r²SCAN+rVV10 predicts that antipolar orthorhombic (Pbca) ZrO2 with B on 12.5% of the cation sites and compensating vacancies on 3.12% of the O sites (stress-free, one quasi-random Zr28B4O62 cell) has an average effective coordination number of B of 3.0, an average bond length of B of 1.386 Å, an average effective coordination number of Zr of 6.5, an average bond length of Zr of 2.137 Å, an average effective coordination number of O of 2.8 and an average bond length of O of 1.984 Å.